Calculated properties

Calculations on orthorhombic YAlO3 (yttrium orthoaluminate) [#74] with r2SCAN yield a maximum polar LO phonon wavenumber of 803 cm^-1. With HSE06+SOC, we obtain for electrons in Na3AlP2 [Ibam] a maximum power factor per unit relaxation time (PF/τ) for Seebeck magnitudes ≥ 100 μV/K at 600 K of 26 ×10¹⁰ W/(m K² s).